hafnium zirconium nitride HfZrN2 [P4/mmm] | PBE | density of states within about 0.2 eV of the Fermi energy: 0.303 states/eV per atom | ⟨vF⟩: 10.42 10⁵ m/s